DFT results

crystal & symmetry & case & method & remark & result \\
\hline
CsTlF2 & C2/m, #12 & (010)-oriented surface, 8.3 Å film & HSE06 hybrid DFT & - & mean distance to the nearest neighbour 2.507 Å; distance between the film's outermost nuclei 5.704 Å; shortest distance between two atoms 2.306 Å \\
B6P5Sb & Cm, #8 & neutral interstitial Cu atom, 48-atom cell & optB88-vdW & - & theoretical widest gap near the Fermi level 0.694 eV; theoretical gap between filled and empty levels 0.000 eV \\
Rb2PtC6N6 & P-31m, #162 & - & DFT-LDA & doubtful: it includes the strain energy of another functional's geometry & energy of formation 0.06 eV per atom \\
HfPdBi & P-62m, #189 & - & PET-OMat-S (machine-learned potential) & - & volume 21.3 Å³ per atom \\
C15 LaRh2 & Fd-3m & Co substituting for Rh, 1 in 16 & r2SCAN meta-GGA & - & density of states within about 0.4 eV of the Fermi level 0.723 states/eV per atom \\
AgCu & P21/m & (001) surface, 17.9 Å film & r2SCAN meta-GGA & - & surface energy 1.19 J/m² \\
Mg5Pt6Al & Immm & neutral Mg vacancy (site 1 of 3), 24-atom cell & DFT (PBEsol) & - & density of states within about 0.4 eV of the Fermi level 0.239 states/eV per atom \\
ZrTa5Ru6 & P2/m, #10 & (001)-oriented surface, 20.4 Å film & DFT (PBEsol) & - & theoretical band gap 0.00 eV \\
CdMn2Br6 & P-31m, #162 & - & rVV10 & - & volume 27.7 Å³ per atom \\
AgCuIn2Te4 & I-42m, #121 & (100)-oriented surface, 15.8 Å film & DFT-LDA & - & ionization potential 5.05 eV \\
MgAgCuIn & F-43m, #216 & Zn on the In site, 1 in 8 & HSE06 hybrid DFT & - & density of states within about 0.4 eV of the Fermi level 0.177 states/eV per atom \\
CaPdF4 & I4/mcm, #140 & Sr on the Ca site, 1 in 4 & GW (G0W0@r2SCAN) & doubtful & theoretical widest gap near the Fermi level 4.813 eV \\
ordered In0.5Ga0.5F3 & P-31c, #163 & - & DD-r2SCANH & - & theoretical widest gap near the Fermi level 10.38 eV; theoretical gap between filled and empty levels 10.38 eV \\
LaIr2B2N & I4/mmm, #139 & P on the N site, 1 in 5 & DFT-LDA & doubtful: it includes the strain energy of another functional's geometry & substitution energy 2.69 eV \\
TiV2 & - & (10-10) film, about 13 Å thick, with Nb for the outermost V & HSE06 hybrid DFT & - & work function 3.91 eV \\
SrCaNi3 & P3m1 & - & DFT (PBEsol) & - & energy of formation -0.08 eV per atom \\
CaMnF6 & R-3, #148 & Sn on the Ca site, 1 in 4 & r2SCAN+rVV10 & - & substitution energy 4.32 eV \\
TiPt3SSe7 & Cm & neutral Pt vacancy (site 1 of 3), 24-atom cell & r2SCANh & doubtful & theoretical gap between filled and empty levels 0.149 eV \\
NiAl2 & Immm, #71 & (100)-oriented surface, 6.2 Å film & TM & doubtful: it includes the strain energy of another functional's geometry & surface energy 1.95 J/m² \\
CdSn3Te4 & Pm-3m, #221 & - & LAK & - & volume 33.4 Å³ per atom \\
TiRuAl5 & P4/mmm, #123 & neutral Ti vacancy, 28-atom cell, from the pure elements & DFT-LDA & doubtful: it includes the strain energy of another functional's geometry & defect formation energy 1.65 eV \\
RuIr2Co2 & R-3m, #166 & - & SevenNet-0 (machine-learned potential) & - & bulk modulus 277 GPa \\
BeZnS2 & Pna21 & - & DFT (PBEsol) & - & lowest optical phonon at the zone centre (negative if imaginary) 88.09 cm⁻¹ \\
In2S5 & Cc, #9 & neutral interstitial S, 28-atom cell, In-rich & HSE06 hybrid DFT & doubtful: this method may have relaxed the cell to another structure than the given one & defect formation energy 2.01 eV \\